Calculations on TbWO<sub>4</sub>Br [P-1, no. 2] with HSE (remark: 4f levels left out) yield a calculated energy gap of 3.68 eV.